DFT results

Q: What does PET-MAD-S 1.6 (machine-learned potential) give for Ag₂SrP₄ [I4/mmm] (remark: without LO-TO splitting)?
A: The ω_max(Γ) is 461 cm-1.

Task: estimate the DFT (r2SCAN) result for Ni₂SeO [Fmmm] (remark: doubtful: the cell and its end members may not have kept one structure).
Answer: energy relative to the composition-weighted average of NiO and NiSe in their P42/mmc forms 296.6 meV/atom

Q: What does G0W0+BSE give for AlGa₂N₃ [I4̄m2]?
A: The BSE refractive index at 589 nm is 2.278.

Q: What does DFT (LDA) give for Pd₂ZrO₆ [P3̄1m] (remark: doubtful)?
A: The average electron effective mass is 0.82 m0.

Task: estimate the rev-vdW-DF2 result for ordered Sn₀.₃₇₅Si₀.₆₂₅ [R3m] (at 8 GPa).
Answer: average volume per atom 23.5 Å^3/atom

Task: estimate the DFT (PBEsol) result for V3Al [Pm-3n] (+0.75% uniaxial strain along [110]).
Answer: average volume per atom 13.4 Å^3/atom

Task: estimate the TPSS result for LuSbI₆ [C2] (+2% biaxial strain in the (001) plane).
Answer: computed band-gap energy 2.55 eV

Q: What does DFT (LDA) give for Si₅C [Imm2]?
A: The DOS within ~0.4 eV of EF is 0.085 states/eV per atom.

Q: What does rMS-RPBEl give for Ga₂AlAu₃Se₆ [C2/m]?
A: The average volume per atom is 24.0 Å^3/atom.

Q: What does DFT (r2SCAN) give for ZnC₄H₄S₄ [C2]?
A: The static relative permittivity is 4.5.

Q: What does DFT (PBEsol) give for K₂O [Pnma] (remark: without LO-TO splitting)?
A: The ω_max(Γ) is 319 cm-1.

Q: What does SevenNet-0 (machine-learned potential) give for NbTa₂Sb [Ama2]?
A: The average volume per atom is 18.6 Å^3/atom.

Q: What does PET-OMAD-S (machine-learned potential) give for ordered Ga₀.₅Al₀.₅P₀.₇₅As₀.₂₅ [P3m1] (on the lattice of Ga2Al2P3Sb)?
A: The lowest ω_opt(Γ) (< 0 if imaginary) is 54.36 cm-1.

Task: estimate the PET-OMAD-S (machine-learned potential) result for Mg₄GeSe₅ [I4/m].
Answer: lowest ω_opt(Γ) (< 0 if imaginary) 60.74 cm-1

Q: What does PET-OMAD-S (machine-learned potential) give for GaAlInAs₂P [Cm]?
A: The formation enthalpy is -0.30 eV per atom.

Q: What does DFT (PBEsol) give for RuCuCaGe₂ [I4̄m2]?
A: The lowest ω_opt(Γ) (< 0 if imaginary) is 120.3 cm-1, the phonon resistivity ρph perpendicular to c at room temperature is 28.61 micro-ohm cm, the c-axis ρe-ph at room temperature is 39.97 micro-ohm cm, the electron-phonon coupling strength λ is 0.398 and the electronic mean free path at room temperature is 4.695 nm.

Q: What does DFT (PBEsol) give for ordered Mg₀.₂₅Cd₀.₂₅Zn₀.₅O [P3m1]?
A: The harmonic mean of the directional hole effective masses is 0.494 m0, the shear modulus (VRH average) is 31.39 GPa, the Young's modulus (Voigt–Reuss–Hill average) is 86.82 GPa, the c11 is 166.9 GPa and the c12 is 99.51 GPa.

Task: estimate the DFT (PBEsol) result for ordered Sr₀.₅Ca₀.₅Br₂ [Cmmm] (on the lattice of SrCaCl4).
Answer: lowest ω_opt(Γ) (< 0 if imaginary) -48.99 cm-1, mean clamped-ion dielectric constant 3.417 and direction-averaged n(0) 1.849

Task: estimate the evGW@r2SCAN result for BSCl [P2₁/m].
Answer: computed band-gap energy 5.08 eV

Task: estimate the SG4 result for FeCu2Ga4 [I4/mmm] (-3% biaxial strain in the (100) plane).
Answer: DOS within ~0.2 eV of EF 0.488 states/eV per atom, energy relative to the unstrained structure 21.74 meV/atom and average of the two in-plane principal stresses (tension taken as positive) -8.772 GPa

Q: What does PET-MAD-S 1.6+D3(BJ) (machine-learned potential) give for In2Ga2STe2Se [Pm]?
A: The average volume per atom is 29.1 Å^3/atom.

Q: What does DFT (r2SCAN) give for Mg₆SSe₂Te₃ [Pm] (-2.4% biaxial strain in the (100) plane)?
A: The lattice parameter along the a axis is 7.717 Å, the b-axis lattice constant is 4.253 Å, the lattice parameter c is 10.38 Å, the mass per unit volume is 3.504 g/cm³, the mean nearest-neighbour distance is 2.577 Å and the shortest S–neighbor distance in the first coordination shell is 2.457 Å.

Q: What does DFT (PBEsol) give for 2H-SiC (+1.5% biaxial strain in the (11-20) plane)?
A: The computed band-gap energy is 2.01 eV.
Experiment gives unstrained SiC (2H, P63mc) a band gap of 3.2 eV.

Task: estimate the SOGGA11 result for MnMgC₂O₆ [R3̄] (-1.5% biaxial strain in the (10-10) plane).
Answer: net spin moment 0.50 μ_B/atom